Simulation summary

compound & space group & theory & remark & energy of mixing ΔE$_{mix}$ (reference states: CsRb$_{4}$F$_{5}$ and CsK$_{4}$F$_{5}$, both in space group C2/m) [meV/atom] \\
\hline
cesium potassium rubidium fluoride CsK$_{3}$RbF$_{5}$ & Cm & HSE06 & doubtful: it includes the strain energy of another functional's geometry & 2.252 \\